Calculated properties

1. a free-standing (112) film of 3 cation layers cut from tetragonal (P42/nmc) ZrO2, indexed on a 3.6 × 3.6 × 5.2 Å cell, bare, held to its symmetry: r2SCAN+rVV10 (remark: not checked against measurements; keeps its phase only while its symmetry is held) mean bond length in cation layer 1 (counted from the surface, mean of both faces) 2.058 Å, mean bond length in cation layer 2 (counted from the surface, mean of both faces) 2.051 Å
2. slab model of the monoclinic HfO₂ (110) surface (P21/c, free-standing, 8 cation layers), Cl substituted for O at 2 Cl per O, 1 O replaced per 38 Å² on each face: r2SCAN+rVV10 (remark: not checked against measurements) mean bond length in cation layer 1 (counted from the surface, mean of both faces) 2.154 Å, mean bond length in cation layer 2 (counted from the surface, mean of both faces) 2.146 Å, mean bond length in cation layer 3 (counted from the surface, mean of both faces) 2.121 Å, mean bond length in cation layer 4 (counted from the surface, mean of both faces) 2.125 Å
3. a free-standing (001) film of 6 cation layers cut from tetragonal (P42/nmc) Hf0.5Zr0.5O2, indexed on a 3.6 × 3.6 × 5.2 Å cell, Hf and Zr in alternate planes, with 4 H2O taken up on each face per 26 Å² cell: r2SCAN+rVV10 (remark: not checked against measurements; the film left that phase as it relaxed, and what it became depends on the search) mean bond length in cation layer 1 (counted from the surface, mean of both faces) 2.135 Å, mean bond length in cation layer 2 (counted from the surface, mean of both faces) 2.139 Å, mean bond length in cation layer 3 (counted from the surface, mean of both faces) 2.139 Å
4. isolated GaN(101̄0) slab of 7 cation planes built from the P6_3mc wurtzite phase, clean surface: r2SCAN+rVV10 (remark: not checked against measurements) mean bond length in cation layer 1 (counted from the surface, mean of both faces) 1.901 Å, mean bond length in cation layer 2 (counted from the surface, mean of both faces) 1.949 Å, mean bond length in cation layer 3 (counted from the surface, mean of both faces) 1.947 Å, mean bond length in cation layer 4 (counted from the surface, mean of both faces) 1.947 Å
5. freestanding anatase (I41/amd) TiO₂ (101) slab with 4 cation layers, (2×1) surface cell of 39 Å², 4 H₂O adsorbed per side: r2SCAN+rVV10 (remark: not checked against measurements) mean bond length in cation layer 1 (counted from the surface, mean of both faces) 1.941 Å, mean bond length in cation layer 2 (counted from the surface, mean of both faces) 1.944 Å